Simulation summary

r2SCAN+rVV10 run on C28H28P6 (space group P-1) finished: electron effective mass = 2.10 m_e
r2SCAN+U run on Ca3Fe2Ga2O10 (space group Pc) finished: electron effective mass = 0.93 m_e
r2SCAN run on RbTl4F5 (space group I4/m) finished: electron effective mass = 0.77 m_e
r2SCAN+rVV10 run on CsMg4SbAs2 (space group P4/mmm) finished: electron effective mass = 0.32 m_e